Simulation summary

## 83Ta2O5·17Bi2O3 glass
r²SCAN results
remark: a learned potential made the glass
static dielectric constant ε_0: 20.238

## 32.2SiO2·11.1Bi2O3·22.2TiO2·34.4TeO2 glass
r²SCAN results
remark: a learned potential made the glass
static dielectric constant ε_0: 15.798

## 39.9Bi2O3·43.4SiO2·16.8ZnO glass
r²SCAN results
remark: a learned potential made the glass
static dielectric constant ε_0: 17.344

## As14Sb25Se61 glass
r²SCAN results
static dielectric constant ε_0: 18.063

## amorphous Sb17Te51Se32
r²SCAN results
static dielectric constant ε_0: 34.221

## 13.7Bi2O3·10.6Ta2O5·75.8TeO2 glass
r²SCAN results
remark: a learned potential made the glass
static dielectric constant ε_0: 26.432